First-principles data

According to r2SCAN meta-GGA, ordered Si2.5Ge0.5P4 [R-3m, rhombohedral] has a mass density of 3.142 g cm⁻³, an average nearest-neighbor distance of 2.321 Å, a lattice constant a of 7.037 Å, a c-axis length of 17.04 Å, an average distance from Ge to its 4 nearest neighbors of 2.450 Å and an average distance from Si to its 4 nearest neighbors of 2.342 Å.

According to DFT (PBEsol), BaMgO2 [P4/nmm] has a CBM effective mass of 0.51 m_e.

At the r2SCAN+rVV10 level, B2 MnPd [Pm-3m] (+1% biaxial strain in the (110) plane) (remark: not the ground state) shows a DOS within ~0.2 eV of EF of 0.505 states/eV per atom, a degree of spin polarisation around EF of -44.58 % and a largest local magnetic moment (spin contribution) of 4.244 μB. When unstrained MnPd (CuAuI type, P4/mmm) is measured, the ordered moment is 4.4 μB (for Mn, 298 K, neutron diffraction).

At the r2SCAN+rVV10 level, Mn3Nb2Ru3TaTi3 [Cmm2, orthorhombic] (remark: doubtful: it includes the strain energy of another functional's geometry) shows a formation enthalpy of -0.39 eV per atom.

According to PET-OMat-S (machine-learned potential), BaInP [P3m1, trigonal] (remark: without LO-TO splitting) has a highest optical phonon frequency at Γ of 206 cm-1.

At the EAM (force field) level, Pd5Pt [P4/mmm, tetragonal] (on the lattice of Pd5Ni) (remark: without LO-TO splitting) shows a highest optical phonon frequency at Γ of 228 cm-1.

According to r2SCAN+D4, ordered GaAs0.25Sb0.75 [Pmm2, orthorhombic] has a formation enthalpy of -0.25 eV per atom.

At the r2SCAN meta-GGA level, B2Ni2Sc [C2/c, monoclinic] shows an average nearest-neighbor distance at the 18-coordinate Sc site of 2.862 Å.

At the BEEF-vdW level, KMgRhCl6 [P312] (remark: doubtful) shows a CBM effective mass of 3.71 m_e.

At the r2SCAN meta-GGA level, MoRu5 [P-62m] shows a mass density of 12.04 g cm⁻³, an average nearest-neighbor distance of 2.657 Å, a lattice constant a of 4.725 Å, a c-axis length of 4.288 Å and an average nearest-neighbor distance at the 12-coordinate Mo site of 2.702 Å.

According to DFT (PBEsol), AgSeTeY [R-3m, rhombohedral] has a CBM effective mass of 0.57 m_e.

According to HSE06 hybrid DFT, CoCs2Ni2S4 [Fmmm, orthorhombic] has a largest normal-mode wavenumber at the simulation cell's Brillouin-zone center of 404.2 cm-1 and a largest local magnetic moment (spin contribution) of 1.089 μB.